Relaxed structures from a DFT study of Ge on Pd's site at the 1/2⟨110⟩ edge dislocation in Pd (Fm-3m)

They can include metastable forms and reference structures, such as a clean host or a free molecule. Learned potentials proposed many of the starting structures, and made any amorphous part.

The defect in the perfect supercell (GePd287), relaxed in PBEsol with the first 48 atoms held:
288
Lattice="21.9351 0 0 10.9675 20.1486 0 0 0 9.4982" pbc="T T T"
Pd 5.484 6.716 0
Pd 8.226 6.716 0
Pd 10.968 6.716 0
Pd 13.709 6.716 0
Pd 9.597 2.239 0.792
Pd 17.822 8.955 0.792
Pd 20.564 8.955 0.792
Pd 23.306 8.955 0.792
Pd 20.564 15.671 0.792
Pd 8.226 4.478 1.583
Pd 10.968 4.478 1.583
Pd 19.193 11.194 1.583
Pd 21.935 11.194 1.583
Pd 9.597 0 2.375
Pd 6.855 6.716 2.375
Pd 9.597 6.716 2.375
Pd 12.339 6.716 2.375
Pd 20.564 13.432 2.375
Pd 16.451 8.955 3.166
Pd 19.193 8.955 3.166
Pd 21.935 8.955 3.166
Pd 24.677 8.955 3.166
Pd 9.597 4.478 3.958
Pd 20.564 11.194 3.958
Pd 5.484 6.716 4.749
Pd 8.226 6.716 4.749
Pd 10.968 6.716 4.749
Pd 13.709 6.716 4.749
Pd 9.597 2.239 5.541
Pd 17.822 8.955 5.541
Pd 20.564 8.955 5.541
Pd 23.306 8.955 5.541
Pd 20.564 15.671 5.541
Pd 8.226 4.478 6.332
Pd 10.968 4.478 6.332
Pd 19.193 11.194 6.332
Pd 21.935 11.194 6.332
Pd 9.597 0 7.124
Pd 6.855 6.716 7.124
Pd 9.597 6.716 7.124
Pd 12.339 6.716 7.124
Pd 20.564 13.432 7.124
Pd 16.451 8.955 7.915
Pd 19.193 8.955 7.915
Pd 21.935 8.955 7.915
Pd 24.677 8.955 7.915
Pd 9.597 4.478 8.707
Pd 20.564 11.194 8.707
Pd 8.226 0 0
Pd 10.968 0 0.001
Pd 13.711 0 0
Pd 16.452 6.716 0
Pd 19.194 6.715 -0.001
Pd 21.935 6.714 -0.001
Pd 24.677 6.716 0
Pd 13.711 13.43 -0.001
Pd 16.451 13.432 0
Pd 19.193 13.433 0
Pd 21.935 13.433 0.001
Pd 24.677 13.432 0
Pd 1.37 2.236 0.791
Pd 4.112 2.237 0.791
Pd 6.854 2.238 0.792
Pd 12.34 2.239 0.792
Pd 15.083 2.238 0.791
Pd 17.825 2.237 0.791
Pd 20.565 2.23 0.793
Pd 6.855 8.956 0.791
Pd 9.597 8.957 0.791
Pd 12.338 8.955 0.791
Pd 15.08 8.954 0.791
Pd 26.048 8.954 0.791
Pd 9.597 15.696 0.773
Pd 12.347 15.665 0.794
Pd 15.083 15.671 0.791
Pd 17.823 15.671 0.792
Pd 23.305 15.671 0.792
Pd 26.046 15.671 0.791
Pd 28.782 15.666 0.794
Pd 2.742 4.478 1.583
Pd 5.484 4.477 1.583
Pd 13.71 4.477 1.583
Pd 16.451 4.479 1.583
Pd 19.194 4.476 1.581
Pd 21.935 4.476 1.582
Pd 8.226 11.196 1.582
Pd 10.967 11.196 1.582
Pd 13.71 11.192 1.583
Pd 16.451 11.194 1.583
Pd 24.677 11.194 1.583
Pd 27.419 11.193 1.582
Pd 10.955 17.91 1.561
Pd 13.705 17.907 1.578
Pd 16.451 17.909 1.582
Pd 19.194 17.91 1.584
Pd 21.936 17.91 1.584
Pd 24.679 17.91 1.582
Pd 27.424 17.908 1.579
Pd 30.175 17.91 1.561
Pd 6.854 -0.001 2.374
Pd 12.341 -0.001 2.374
Pd 20.565 0.003 2.389
Pd 4.113 6.716 2.374
Pd 15.081 6.716 2.374
Pd 17.823 6.717 2.374
Pd 20.564 6.716 2.374
Pd 23.306 6.717 2.374
Pd 9.596 13.435 2.372
Pd 12.338 13.43 2.374
Pd 15.079 13.433 2.375
Pd 17.821 13.433 2.375
Pd 23.307 13.433 2.375
Pd 26.049 13.433 2.375
Pd 28.789 13.431 2.374
Pd 12.334 20.145 2.372
Pd 15.076 20.146 2.37
Pd 26.054 20.146 2.371
Pd 28.797 20.146 2.372
Pd 2.741 2.238 3.164
Pd 5.483 2.237 3.165
Pd 8.226 2.238 3.166
Pd 10.969 2.238 3.166
Pd 13.712 2.237 3.165
Pd 16.454 2.239 3.164
Pd 19.194 2.24 3.168
Pd 21.937 2.239 3.168
Pd 5.484 8.954 3.166
Pd 8.226 8.954 3.166
Pd 10.967 8.954 3.166
Pd 13.709 8.954 3.166
Pd 10.968 15.674 3.156
Pd 13.709 15.671 3.168
Pd 16.45 15.672 3.168
Pd 19.192 15.672 3.167
Pd 21.935 15.671 3.167
Pd 24.678 15.672 3.168
Pd 27.419 15.672 3.169
Pd 30.16 15.675 3.156
Pd 4.113 4.477 3.958
Pd 6.855 4.477 3.958
Pd 12.339 4.476 3.957
Pd 15.081 4.478 3.958
Pd 17.823 4.479 3.957
Pd 20.565 4.479 3.956
Pd 23.307 4.478 3.957
Pd 6.854 11.193 3.957
Pd 9.596 11.191 3.958
Pd 12.338 11.192 3.957
Pd 15.08 11.194 3.957
Pd 17.822 11.194 3.958
Pd 23.306 11.194 3.957
Pd 26.048 11.194 3.957
Pd 12.337 17.91 3.958
Pd 15.078 17.91 3.958
Pd 17.821 17.91 3.958
Pd 20.564 17.91 3.958
Pd 23.308 17.91 3.958
Pd 26.051 17.91 3.957
Pd 28.792 17.91 3.957
Pd 31.532 17.91 3.957
Pd 2.743 0 4.746
Pd 5.483 -0.001 4.748
Pd 8.226 0 4.749
Pd 10.969 0 4.749
Pd 13.712 -0.001 4.747
Pd 16.453 0 4.746
Pd 16.452 6.717 4.749
Pd 19.194 6.717 4.749
Pd 21.936 6.717 4.749
Pd 24.677 6.717 4.749
Pd 8.224 13.432 4.746
Pd 10.967 13.431 4.746
Pd 16.449 13.434 4.75
Pd 19.192 13.433 4.75
Pd 24.679 13.434 4.75
Pd 13.707 13.433 4.75
Pd 21.936 13.433 4.75
Pd 27.42 13.433 4.75
Pd 10.969 20.146 4.757
Pd 30.162 20.146 4.758
Pd 1.372 2.241 5.54
Pd 4.113 2.238 5.54
Pd 6.855 2.238 5.54
Pd 12.34 2.238 5.54
Pd 15.082 2.238 5.54
Pd 17.823 2.241 5.54
Pd 20.565 2.236 5.542
Pd 6.855 8.954 5.541
Pd 9.597 8.955 5.541
Pd 12.338 8.954 5.541
Pd 15.08 8.955 5.54
Pd 26.048 8.955 5.54
Pd 9.596 15.668 5.525
Pd 12.332 15.674 5.543
Pd 15.074 15.674 5.544
Pd 17.82 15.672 5.542
Pd 23.308 15.672 5.542
Pd 26.052 15.674 5.545
Pd 28.795 15.675 5.542
Pd 2.742 4.478 6.332
Pd 5.484 4.477 6.332
Pd 13.71 4.477 6.332
Pd 16.452 4.479 6.332
Pd 19.194 4.476 6.332
Pd 21.935 4.476 6.332
Pd 8.226 11.196 6.332
Pd 10.967 11.195 6.333
Pd 13.71 11.193 6.332
Pd 16.451 11.194 6.331
Pd 24.677 11.194 6.332
Pd 27.419 11.193 6.331
Pd 13.704 17.912 6.336
Pd 16.45 17.91 6.333
Pd 19.193 17.91 6.332
Pd 21.935 17.91 6.332
Pd 24.678 17.911 6.333
Pd 27.424 17.913 6.336
Pd 10.954 17.91 6.353
Pd 30.174 17.91 6.352
Pd 1.379 0.006 7.12
Pd 4.116 0 7.124
Pd 6.856 0 7.123
Pd 12.338 0 7.123
Pd 15.079 0 7.124
Pd 17.816 0.006 7.12
Pd 4.113 6.717 7.123
Pd 15.081 6.717 7.124
Pd 17.823 6.716 7.123
Pd 20.564 6.714 7.124
Pd 23.306 6.716 7.124
Pd 9.596 13.442 7.121
Pd 12.336 13.435 7.123
Pd 15.079 13.433 7.124
Pd 17.821 13.433 7.124
Pd 23.307 13.433 7.124
Pd 26.05 13.434 7.124
Pd 28.792 13.436 7.123
Pd 31.533 20.124 7.14
Pd 2.743 2.241 7.916
Pd 5.485 2.239 7.916
Pd 8.226 2.239 7.915
Pd 10.968 2.239 7.915
Pd 13.71 2.239 7.915
Pd 16.451 2.241 7.915
Pd 19.195 2.231 7.916
Pd 21.935 2.23 7.916
Pd 5.484 8.955 7.915
Pd 8.226 8.957 7.915
Pd 10.967 8.957 7.915
Pd 13.709 8.955 7.915
Pd 10.954 15.695 7.919
Pd 13.703 15.673 7.918
Pd 16.45 15.672 7.916
Pd 19.193 15.671 7.915
Pd 21.935 15.671 7.915
Pd 24.678 15.672 7.917
Pd 27.425 15.674 7.918
Pd 30.175 15.695 7.92
Pd 4.113 4.478 8.707
Pd 6.855 4.477 8.707
Pd 12.339 4.477 8.707
Pd 15.08 4.478 8.707
Pd 17.823 4.476 8.706
Pd 20.564 4.47 8.707
Pd 23.306 4.476 8.707
Pd 6.855 11.196 8.706
Pd 9.597 11.201 8.706
Pd 12.338 11.195 8.706
Pd 15.081 11.193 8.706
Pd 17.822 11.194 8.706
Pd 23.306 11.194 8.706
Pd 26.048 11.193 8.706
Pd 12.31 17.91 8.706
Pd 15.077 17.909 8.707
Pd 17.824 17.909 8.706
Pd 20.565 17.91 8.707
Pd 23.305 17.91 8.708
Pd 26.052 17.91 8.707
Pd 28.818 17.911 8.707
Ge 31.531 17.911 8.706
Pd 5.483 -0.001 9.497
Pd 16.458 -0.002 9.495
Pd 8.227 13.441 9.496
Pd 10.967 13.441 9.496
Pd 27.418 13.431 9.497
Pd 10.954 20.125 9.493
Pd 13.704 20.146 9.495
Pd 30.175 20.126 9.493
